Calculated properties

Task: estimate the rev-vdW-DF2 result for CCHCH2CCCH2CH2CHO(ads) on Ir(211).
Answer: d(C_ads–Ir_surf), shortest 2.00 Å, d(O_ads–Ir_surf), shortest 1.95 Å, longest C-C bond length in the adsorbate 1.54 Å and intramolecular C–O bond length of the adsorbed species 1.40 Å